Calculated properties

TiNi6Cu intermetallic (P4/mmm), (110)-oriented surface
functional: DFT (r2SCAN)
specific surface energy: 2.48 J/m²

trigonal Ti2C (R-3m), (10-14)-oriented surface
functional: DFT (r2SCAN)
specific surface energy: 2.04 J/m²